| formula | space group | case | theory | out-of-plane strain ε⊥ for the (11-20) orientation [%] |
|---|---|---|---|---|
| ordered Ta0.5Nb0.5N | P-3m1 | +1.5% (11-20) biaxial strain | r²SCAN | -1.135 |
| MgHCl | P63/mmc | +2.25% biaxial strain in the (11-20) plane | r²SCAN | -2.561 |
| Fe2 O9 Ru1 Sr3 | P-3m1 | +1% (11-20) biaxial strain | r²SCAN | -0.578 |
| hexagonal zinc telluride | P6_3mc | +1.5% (11-20) biaxial strain | HSE06 | -1.003 |
| NiAs-type aluminum monophosphide | - | -1.5% (11-20) biaxial strain | r²SCAN | 1.070 |
| Hg2 S3 Te1 Zn2 | R3m | -1% (11-20) biaxial strain | r²SCAN | 1.130 |
| α-MoB2 | P6/mmm | +1.5% biaxial strain in the (11-20) plane | r²SCAN | -0.814 |
| Ba1 K2 Mn1 O8 V2 | P-3m1 | +1% (11-20) biaxial strain | r²SCAN | -0.694 |
| Hg3 Mg1 Se3 Te1 | P3m1 | -3% (11-20) biaxial strain | r²SCAN | 3.599 |
| C1 Cs1 F1 O3 Sr1 | P-6m2 | -3% (11-20) biaxial strain | HSE06 | 2.496 |
| ordered In0.5Al0.5As | P3m1 | -2% (11-20) biaxial strain | HSE06 | 1.487 |
| C8 Si5 Ti3 | P3m1 | +2% (11-20) biaxial strain | HSE06 | -0.969 |
| 87R-carborundum | - | +1.2% (11-20) biaxial strain | HSE06 | -0.367 |
| Rh1 Sn4 | P3_121 | +1% (11-20) biaxial strain | r²SCAN | -0.827 |
| Co1 Fe1 Si1 | P3m1 | +1% (11-20) biaxial strain | PBEsol | -0.764 |
| MoN | P63/mmc | -1.5% biaxial strain in the (11-20) plane | r²SCAN | 1.104 |